At the LAK on r2SCAN geometries level, a Ga atom (bonded to 4 O; 2.70 Å from the defect) at an O vacancy holding one H (charge -1; as H on metal; the missing O was bonded to 3 Ga; nearest metals Ga at 1.2 Å, Ga at 1.8 Å, Ga at 2.8 Å, Ga at 2.9 Å and Zn at 3.5 Å) in amorphous oxide of Ga and Zn in the atomic ratio 2:1 (remark: such values missed their lab check; a learned potential made the glass; metals trap two of the electrons; the sign means little, as η is near 1) shows a gallium-71 quadrupolar coupling C_Q of -14.4 MHz.
At the r2SCAN level, a Ga atom (bonded to 4 O; 3.39 Å from the defect) at an O vacancy (charge 0; the missing O was bonded to 3 Ga; nearest metals Ga at 1.4 Å, Ga at 1.8 Å, Ga at 2.2 Å, Ga at 3.4 Å and Ga at 3.4 Å) in amorphous oxide of In and Ga in the atomic ratio 1:5 (remark: such values missed their lab check; a learned potential made the glass) shows a gallium-71 quadrupolar coupling C_Q of 17.4 MHz and an EFG asymmetry parameter η of 0.88.
At the HSE06 on r2SCAN geometries level, a Ga atom (bonded to 4 O; 2.93 Å from the defect) at interstitial H (charge -1; as a hydroxyl; nearest metals Ga at 2.5 Å, In at 2.6 Å, Ga at 2.8 Å, In at 2.9 Å and Ga at 2.9 Å) in amorphous oxide of In and Ga in the atomic ratio 1:2 (remark: such values missed their lab check; a learned potential made the glass; metals trap two of the electrons, and in HSE06 such forms are almost never as stable as charge +1; includes a lasting rearrangement of the glass) shows a gallium-71 quadrupolar coupling C_Q of 6.2 MHz.
According to HSE06 on r2SCAN geometries, a Ga atom (bonded to 4 O; 3.08 Å from the defect) at an O vacancy (charge 0; the missing O was bonded to 2 Ga and 1 Zn; nearest metals Ga at 1.2 Å, Ga at 1.6 Å, Zn at 2.5 Å, Ga at 3.1 Å and Ga at 3.3 Å) in amorphous oxide of Ga and Zn in the atomic ratio 5:1 (remark: such values missed their lab check; a learned potential made the glass) has a gallium-71 quadrupolar coupling C_Q of -15.6 MHz.
At the LAK on r2SCAN geometries level, a Ga atom (bonded to 5 O; 3.65 Å from the defect) at an O vacancy (charge +2; the missing O was bonded to 3 Ga; nearest metals Ga at 1.4 Å, Ga at 2.0 Å, Ga at 2.3 Å, Ga at 2.7 Å and Ga at 3.3 Å) in a-Ga2O3 (remark: such values missed their lab check; a learned potential made the glass) shows a gallium-71 quadrupolar coupling C_Q of -15.5 MHz.
According to r2SCAN, a Ga atom (bonded to 4 O; 2.55 Å from the defect) at interstitial H (charge -1; as a hydroxyl; nearest metals Zn at 2.3 Å, Ga at 2.5 Å, In at 2.7 Å, In at 3.0 Å and Ga at 3.1 Å) in non-crystalline In–Ga–Zn oxide with [In]:[Ga]:[Zn] = 2:3:1 (remark: such values missed their lab check; a learned potential made the glass; it may ionize in a larger cell; metals trap two of the electrons, and in HSE06 such forms are almost never as stable as charge +1; includes a lasting rearrangement of the glass) has a gallium-71 quadrupolar coupling C_Q of 13.2 MHz and an EFG asymmetry parameter η of 0.27.
At the HSE06 on r2SCAN geometries level, a Ga atom (bonded to 4 O; 3.44 Å from the defect) at interstitial H (charge -1; as H on metal; nearest metals In at 2.0 Å, In at 2.0 Å, Zn at 2.6 Å, Zn at 3.0 Å and Ga at 3.2 Å) in amorphous In-Ga-Zn oxide (In:Ga:Zn = 5:1:3) (remark: such values missed their lab check; a learned potential made the glass; usually not the lowest form at this charge) shows a gallium-71 quadrupolar coupling C_Q of -7.9 MHz.
At the LAK on r2SCAN geometries level, a Ga atom (neighbours O at 1.83, 1.88, 1.89 and 1.89 Å; nearest metal Ga at 3.10 Å; 1.94 Å from the defect) at an O vacancy (charge +2; the missing O was bonded to 2 In and 1 Ga; nearest metals Ga at 1.9 Å, In at 2.5 Å, In at 2.8 Å, In at 3.2 Å and In at 3.6 Å) in amorphous In-Ga oxide (In:Ga = 2:1) (remark: such values missed their lab check; a learned potential made the glass; includes a lasting rearrangement of the glass) shows a gallium-71 quadrupolar coupling C_Q of 25.2 MHz and an EFG asymmetry parameter η of 0.30.
According to r2SCAN, a Ga atom (bonded to 4 O; 3.36 Å from the defect) at an O vacancy holding two H (charge +2; as one H on metal and a hydroxyl; the missing O was bonded to 2 Ga and 1 Zn; nearest metals Ga at 1.5 Å, Zn at 2.4 Å, Ga at 2.5 Å, Zn at 3.1 Å and Zn at 3.3 Å) in amorphous Ga-Zn oxide (Ga:Zn = 1:1) (remark: such values missed their lab check; a learned potential made the glass) has a gallium-71 quadrupolar coupling C_Q of 15.4 MHz and an EFG asymmetry parameter η of 0.51.
At the r2SCAN level, a Ga atom (bonded to 5 O; 3.94 Å from the defect) at an O vacancy holding one H (charge -1; as H on metal; the missing O was bonded to 2 In and 2 Zn; nearest metals Zn at 1.9 Å, In at 2.2 Å, In at 2.3 Å, Zn at 2.3 Å and Zn at 3.0 Å) in amorphous In-Ga-Zn oxide (In:Ga:Zn = 3:1:1) (remark: such values missed their lab check; a learned potential made the glass; it may ionize in a larger cell; metals trap two of the electrons, and in HSE06 such forms are almost never as stable as charge +1) shows a gallium-71 quadrupolar coupling C_Q of 13.8 MHz and an EFG asymmetry parameter η of 0.52.
According to HSE06 on r2SCAN geometries, a Ga atom (neighbours O at 1.80, 1.84 and 1.85 Å; H at 1.68 Å; nearest metal Zn at 2.93 Å; 1.68 Å from the defect) at an O vacancy holding one H (charge +1; as H on metal; the missing O was bonded to 1 Ga and 2 Zn; nearest metals Ga at 1.8 Å, Zn at 1.9 Å, Zn at 2.6 Å, Zn at 3.4 Å and Ga at 3.4 Å) in amorphous oxide of Ga and Zn in the atomic ratio 1:2 (remark: such values missed their lab check; a learned potential made the glass) has a gallium-71 quadrupolar coupling C_Q of -10.5 MHz and an EFG asymmetry parameter η of 0.66.
At the LAK on r2SCAN geometries level, a Ga atom (bonded to 4 O; 3.19 Å from the defect) at an O vacancy (charge 0; the missing O was bonded to 1 In and 3 Ga; nearest metals Ga at 1.5 Å, Ga at 2.0 Å, Ga at 2.4 Å, In at 2.5 Å and Ga at 3.2 Å) in non-crystalline In–Ga–Zn oxide with [In]:[Ga]:[Zn] = 1:4:1 (remark: such values missed their lab check; a learned potential made the glass) shows a gallium-71 quadrupolar coupling C_Q of 16.7 MHz.
At the LAK on r2SCAN geometries level, a Ga atom (bonded to 4 O at 1.83 to 1.89 Å) (the lower in coupling of 2 such) in non-crystalline In–Ga–Zn oxide with [In]:[Ga]:[Zn] = 1:3:2 (pristine, quenched model 8) (remark: such values missed their lab check; a learned potential made the glass) shows a gallium-71 quadrupolar coupling C_Q of -7.7 MHz.
According to r2SCAN with semicore states, a Ga atom (bonded to 5 O at 1.92 to 1.95 Å) in amorphous In-Ga-Zn oxide (In:Ga:Zn = 3:2:1) (defect-free, quenched sample 3) (remark: such values missed their lab check; a learned potential made the glass) has a gallium-71 quadrupolar coupling C_Q of 14.2 MHz.
According to HSE06 on r2SCAN geometries, a Ga atom (bonded to 4 O; 3.58 Å from the defect) at interstitial H (charge -1; as a hydroxyl; nearest metals Zn at 2.6 Å, Zn at 2.7 Å, In at 2.7 Å, Ga at 3.0 Å and Zn at 3.2 Å) in amorphous In-Ga-Zn oxide (In:Ga:Zn = 2:1:2) (remark: such values missed their lab check; a learned potential made the glass; it may ionize in a larger cell; metals trap two of the electrons, and in HSE06 such forms are almost never as stable as charge +1; includes a lasting rearrangement of the glass) has a gallium-71 quadrupolar coupling C_Q of 8.1 MHz.
At the r2SCAN level, a Ga atom (bonded to 5 O; 3.33 Å from the defect) at interstitial H (charge -1; as H on metal; nearest metals In at 1.8 Å, In at 2.2 Å, In at 2.5 Å, Ga at 3.0 Å and Ga at 3.2 Å) in amorphous oxide of In and Ga in the atomic ratio 1:1 (remark: such values missed their lab check; a learned potential made the glass; usually not the lowest form at this charge) shows a gallium-71 quadrupolar coupling C_Q of 10.2 MHz and an EFG asymmetry parameter η of 0.43.
At the HSE06 on r2SCAN geometries level, a Ga atom (bonded to 4 O; 3.63 Å from the defect) at an O vacancy (charge +2; the missing O was bonded to 2 Ga and 1 Zn; nearest metals Ga at 2.1 Å, Zn at 2.6 Å, Zn at 3.0 Å, Ga at 3.3 Å and Zn at 3.4 Å) in amorphous Ga-Zn oxide (Ga:Zn = 1:5) (remark: such values missed their lab check; a learned potential made the glass) shows a gallium-71 quadrupolar coupling C_Q of -15.4 MHz.
At the r2SCAN with semicore states level, a Ga atom (bonded to 4 O at 1.82 to 1.87 Å) in non-crystalline In–Ga–Zn oxide with [In]:[Ga]:[Zn] = 5:1:6 (pristine, quenched model 7) (remark: such values missed their lab check; a learned potential made the glass) shows a gallium-71 quadrupolar coupling C_Q of -6.8 MHz.